Calculated properties

Crystal; Symmetry; Functional; Result
Ta2NbTe4Se2; P3m1; r2SCAN+rVV10; Fermi-level density of states 0.45 per eV per atom
Rh2VAl; I4/mmm; r²SCAN; "product of resistivity and electron mean free path along the least favourable axis 26.0 ×10⁻¹⁶ Ω m²; spin polarisation of the current -11 %"
CeNH; F4̄3m; r²SCAN; "gap to the next-higher conduction band 0.00 eV; effective mass (holes) 1.1 m₀; effective hole mass for density of states calculations 5.7 m₀; valence-band effective DOS at 300 K 3.4e+20 cm⁻³; E(VB) − E(VB−1) 0.00 eV"
CaAgGa₂; Cmcm; r²SCAN; "Drude plasma frequency 4.67 eV; rms band velocity at the Fermi level 7.62 ×10⁵ m/s; ρλ 18.1 ×10⁻¹⁶ Ω m²; minimum plasma energy ħω_p 4.46 eV; maximum plasma frequency 4.87 eV; electrical resistivity times electron mean free path (ρ·λ) for transport along the best axis 16.8 ×10⁻¹⁶ Ω m²"
Hg₄CdAs₂I₄; P2₁; r2SCAN+rVV10; "G 6.3 GPa; Young's modulus E 17.7 GPa; Poisson coefficient 0.40; crystal density 6.94 g/cm³; inverse volume compressibility 27.1 GPa; universal elastic anisotropy index 0.75"
AgAlSn; P2₁/m; r²SCAN; single-crystal elastic constant C46 -0.2 GPa
Na3LiZr2Se6; C2/m; r²SCAN; "n(Zr 4d) per atom summed over filled states 2.6; n(Se 4p) per atom summed over filled states 4.9; centre of gravity of the occupied Se 4p states with respect to the top of the valence band -1.99 eV"
Cu2CdGeSe2S2; Fmm2; r²SCAN; compression modulus 70 GPa
Y₆GeS₄; Cmcm; r²SCAN; "nearest-neighbour Y–S distance 2.69 angstrom; nearest-neighbour Y–Ge distance 2.89 angstrom"
BaAg₂SnSb₂; P3̄m1; r2SCAN+rVV10; DOS at EF with SOC 0.07 per eV per atom
Cs2SiCl5F; I4mm; r2SCAN+rVV10; formation energy per atom -2.14 eV per atom
SrZn₂MnF₈; I4̄; r2SCAN+U; "G 14.6 GPa; Young's modulus E 41.4 GPa; Poisson coefficient 0.41; crystal density 4.57 g/cm³; inverse volume compressibility 78.8 GPa; universal elastic anisotropy index 5.2"